Formula; Space group; Method; Permittivity at 633 nm (ε1); Permittivity at 633 nm (ε2)
CuNiZn6; I4/mmm; DFT-r2SCAN; -1.8; 22